Calculated properties

| Compound | Symmetry | Case | Method | Remark | Result |
|---|---|---|---|---|---|
| YVSe4 | I41/a | - | revTPSS | - | reciprocal of the direction-averaged inverse hole effective mass 1.154 m₀ |
| C4H8N2O2Se | P-1 | +3% uniaxial strain along [010] | LDA | doubtful | reciprocal of the direction-averaged inverse hole effective mass 4.124 m₀ |
| ordered CdSe0.2Te0.8 | #119 | - | PBEsol | - | reciprocal of the direction-averaged inverse hole effective mass 0.140 m₀ |
| Cs3SO4H | #215 | +2% uniaxial strain along [111], other dimensions held | r2SCAN | - | reciprocal of the direction-averaged inverse hole effective mass 0.595 m₀; strain energy 0.630 meV per atom; uniaxial stress (tension positive) 0.661 GPa |
| Rb4HClBr2 | #10 | - | r2SCAN | doubtful | reciprocal of the direction-averaged inverse hole effective mass 4.983 m₀ |
| ordered Mg0.2Cd0.8S0.6Te0.1Se0.3 | #6 | at 6 GPa | TASK | - | reciprocal of the direction-averaged inverse hole effective mass 0.608 m₀ |
| Ca2AsH | #129 | - | r2SCAN | - | reciprocal of the direction-averaged inverse hole effective mass 0.579 m₀; arithmetic mean of the Voigt and Reuss shear moduli 38.07 GPa; isotropic Young's modulus in the Voigt–Reuss–Hill (VRH) scheme 91.71 GPa; c11 92.24 GPa; c12 34.13 GPa |
| Na2Ge4O9 | Pca21 | - | PBEsol | - | reciprocal of the direction-averaged inverse hole effective mass 2.836 m₀; arithmetic mean of the Voigt and Reuss shear moduli 30.51 GPa; isotropic Young's modulus in the Voigt–Reuss–Hill (VRH) scheme 79.95 GPa; isotropic Poisson ratio (VRH) 0.310; polycrystalline P-wave velocity 5.058 km/s |
| silver thioarsenate | #31 | +4.5% shear strain between [100] and [010] | MS-B86bl | - | reciprocal of the direction-averaged inverse hole effective mass 1.011 m₀ |
| Cs2AgAuCl6 | #139 | +1.6% uniaxial strain along [001] | rSCAN | - | reciprocal of the direction-averaged inverse hole effective mass 0.375 m₀ |
| ordered Sc0.5Al0.5N | #12 | - | r2SCAN | - | reciprocal of the direction-averaged inverse hole effective mass 0.434 m₀ |
| C5F3BrOS | P21/c | - | rVV10 | doubtful: it relaxed to a cell whose proportions differ from the given one's by over 8% | reciprocal of the direction-averaged inverse hole effective mass 3.334 m₀; arithmetic mean of the Voigt and Reuss shear moduli 3.79 GPa; isotropic Young's modulus in the Voigt–Reuss–Hill (VRH) scheme 10.28 GPa; isotropic Poisson ratio (VRH) 0.357 |